DFT results

Task: estimate the RPBE-D3(0) on r2SCAN+rVV10 geometries result for a single Ne atom on free-standing monolayer 1H-MoS2 with two S vacancies, one per face, as close together as possible (remark: r2SCAN+rVV10 missed its lab check on the few such cases measured; bonds of the sheet break open; assumes that the spin changes freely; partly strain, at r2SCAN+rVV10's lattice constant).
Answer: through-plane migration barrier (physisorbed state → TS) 6.92 eV